Q: What does PET-MAD-S 1.6+D3(BJ) (machine-learned potential) give for C14H14N4O6 in #2 (under uniaxial strain of -1.5% in the [100] direction)?
A: The lowest optical phonon at the zone centre (negative if imaginary) is 48.59 cm⁻¹.

Task: estimate the GGA-PBEsol result for CuMn4Hf5 in #123.
Answer: lowest optical phonon at the zone centre (negative if imaginary) 33.88 cm⁻¹